According to r²SCAN, orthorhombic La3Mg4Ir4 (Immm) has a width of hyperbolic range of 0.00 eV and a mean interband ε2 from 800 to 2500 nm of 34.